Computed values

BaScPd₂ (P4/nmm) / r2SCAN meta-GGA / volume per atom: 30 Å³/atom